{"compound": "Y2AlSi2", "space_group": "C2/m, #12", "system": "neutral aluminum antisite on the yttrium site, supercell size: 35 atoms, reference: pure elements", "method": "r2SCAN+SOC", "remark": "doubtful: it includes the strain energy of another functional's geometry", "formation energy [eV]": 3.19}
{"compound": "LaYAl2O6", "space_group": "R32", "system": "neutral Y vacancy, 40-atom cell, from the pure elements", "method": "r²SCAN", "remark": "doubtful: it includes the strain energy of another functional's geometry", "formation energy [eV]": 13.08}
{"compound": "ordered Cd0.4Zn0.6S", "space_group": "Cm, #8", "system": "neutral vacancy on the sulfur sublattice (site 1 of 5), supercell size: 30 atoms, reference: pure elements", "method": "GGA-PBEsol", "formation energy [eV]": 2.12}
{"compound": "Nb2WMoSe8", "space_group": "Pmm2", "system": "neutral Se vacancy (next to 2 Mo and 1 Nb), 24-atom cell, from the pure elements", "method": "rev-vdW-DF2", "formation energy [eV]": 2.88}
{"compound": "cesium hexachlororhenate(IV) (Cs2ReCl6)", "space_group": "Fm-3m, #225", "system": "neutral vacancy on the rhenium sublattice, supercell size: 36 atoms, reference: pure elements", "method": "GGA-PBE", "remark": "doubtful", "formation energy [eV]": 6.17}
{"compound": "InGa3Al2N6", "space_group": "P3m1", "system": "neutral Li interstitial, 36-atom cell, from the pure elements", "method": "PET-MAD-S 1.6 (machine-learned potential)", "formation energy [eV]": 0.29}
{"compound": "MgCdAl4O8", "space_group": "F-43m, #216", "system": "neutral lithium interstitial, supercell size: 28 atoms, reference: pure elements", "method": "GGA-PBE", "formation energy [eV]": 2.81}
{"compound": "ordered W0.375Mo0.625N", "space_group": "Cm, #8", "system": "neutral vacancy on the nitrogen sublattice (site 3 of 6), supercell size: 32 atoms, reference: pure elements", "method": "GGA-PBE", "formation energy [eV]": 1.55}
{"compound": "CoNiSi4", "space_group": "R-3m", "system": "neutral Co-on-Si antisite (4-fold site), 24-atom cell, from the pure elements", "method": "PET-OMat-S (machine-learned potential)", "formation energy [eV]": 0.91}
{"compound": "manganese diboride (MnB2)", "space_group": "P6/mmm, #191", "system": "neutral nitrogen interstitial, B-rich limit, 24-atom supercell", "method": "PET-OMat-S (machine-learned potential)", "formation energy [eV]": 4.44}
{"compound": "beta-Zr2N2S", "system": "neutral native zirconium interstitial, supercell size: 40 atoms, reference: pure elements", "method": "SevenNet-l3i5 (machine-learned potential)", "formation energy [eV]": 3.59}
{"compound": "W2MoCrN4", "space_group": "Cm, #8", "system": "neutral vacancy on the nitrogen sublattice (next to 3 Cr and 3 W), supercell size: 24 atoms, reference: pure elements", "method": "GGA-PBE", "remark": "doubtful: it includes the strain energy of another functional's geometry", "formation energy [eV]": 1.07}
{"compound": "B2 cobalt monoaluminide", "space_group": "Pm-3m, #221", "system": "neutral vacancy on the aluminum sublattice, Al-rich limit, 32-atom supercell", "method": "GGA-PBEsol", "formation energy [eV]": 3.41}
{"compound": "Ge3Si3N8", "space_group": "R3", "system": "neutral Ge vacancy, 28-atom cell, from the pure elements", "method": "PET-OMat-S+D3(BJ) (machine-learned potential)", "formation energy [eV]": 8.17}
{"compound": "Ru2Pt", "space_group": "Immm, #71", "system": "neutral vacancy on the platinum sublattice, Ru-rich limit, 27-atom supercell", "method": "MACE-MPA-0 (machine-learned potential)", "formation energy [eV]": 2.39}
{"compound": "ordered Zr0.5Ti0.5Si2", "space_group": "Amm2, #38", "system": "neutral vacancy on the silicon sublattice (site 4 of 4), supercell size: 54 atoms, reference: pure elements", "method": "GGA-PBEsol", "formation energy [eV]": 1.69}
{"compound": "4H-carborundum", "system": "neutral vacancy on the carbon sublattice (site 2 of 2), 32-atom supercell at -0.75% equibiaxial strain parallel to (0001), C-rich growth conditions", "method": "GGA-PBE", "formation energy [eV]": 3.93}
{"compound": "WAs2", "space_group": "C2/m", "system": "neutral As vacancy (8-fold site), 36-atom cell, As-rich", "method": "GGA-PBE", "formation energy [eV]": 1.90}
{"compound": "spinel zinc aluminum sulfide", "system": "neutral oxygen interstitial, supercell size: 28 atoms, reference: pure elements", "method": "r²SCAN", "remark": "doubtful", "formation energy [eV]": -0.59}
{"compound": "MoNbN2", "space_group": "P-6m2", "system": "neutral Nb-on-Mo antisite, 36-atom cell, from the pure elements", "method": "GGA-PBE", "formation energy [eV]": -2.41}
{"compound": "hafnium(IV) silicate (HfSiO4)", "space_group": "F-43m, #216", "system": "neutral vacancy on the oxygen sublattice, supercell size: 24 atoms, reference: pure elements", "method": "SevenNet-l3i5+D3(BJ) (machine-learned potential)", "formation energy [eV]": 5.91}
{"compound": "ordered In0.5Al1.5O3", "space_group": "R3, #146", "system": "neutral vacancy on the aluminum sublattice (site 1 of 3), supercell size: 40 atoms, reference: pure elements", "method": "PET-OMat-S+D3(BJ) (machine-learned potential)", "formation energy [eV]": 11.63}
{"compound": "C15 NaPt2", "space_group": "Fd-3m", "system": "neutral Na vacancy, 24-atom cell, Pt-rich", "method": "SevenNet-0 (machine-learned potential)", "formation energy [eV]": 1.12}
{"compound": "Al3Ga3As4Bi2", "space_group": "Cm", "system": "neutral Ga-on-As antisite (site 2 of 2), 48-atom cell, from the pure elements", "method": "r2SCAN+rVV10", "remark": "doubtful: it includes the strain energy of another functional's geometry", "formation energy [eV]": 2.14}